DFT results

DFT-HSE06 predicts that Pt adatom on freestanding monolayer 1T-PtS2 has a most stable charge with Fermi level in mid gap of 0.00 e, a highest stable charge of 1 e and a lowest stable charge of -1 e.
r2SCAN with HSE06 band edges gives K on Ge's site in zinc-blende GeSi [F-43m] (with the pure elements as reservoirs) (remark: not converged with the cell's size; not checked against measurements) a most stable charge with Fermi level in mid gap of 0.00 e.
DFT-HSE06 gives substitutional Te on one S site with an adjacent S vacancy on the opposite side of free-standing monolayer 2H-MoS2 a most stable charge with Fermi level in mid gap of 0.00 e, a highest stable charge of 0.00 e and a lowest stable charge of -1 e.
dielectric-dependent range-separated hybrid r2SCAN gives substitutional CO on the Se site in freestanding single-layer 1T-PtSe2 a most stable charge with Fermi level in mid gap of 0.00 e, a highest stable charge of 1 e and a lowest stable charge of -1 e.
dielectric-dependent range-separated hybrid r2SCAN gives an adatom of In on free-standing monolayer 1T-ZrSe2 a most stable charge with Fermi level in mid gap of 1 e, a highest stable charge of 1 e and a lowest stable charge of 0.00 e.
DFT-HSE06 predicts that Se on S's site in free-standing monolayer SnS (puckered) has a most stable charge with Fermi level in mid gap of 0.00 e and an only stable charge of 0.00 e.
dielectric-dependent range-separated hybrid r2SCAN predicts that scandium ad-atom on a single freestanding sheet of 2H-phase MoTe2 has a most stable charge with Fermi level in mid gap of 1 e, a highest stable charge of 2 e and a lowest stable charge of -1 e.
dielectric-dependent range-separated hybrid r2SCAN gives a freestanding hexagonal BN monolayer with one B atom replaced by Zn and one H atom adsorbed next to it a most stable charge with Fermi level in mid gap of 0.00 e, a highest stable charge of 1 e and a lowest stable charge of -2 e.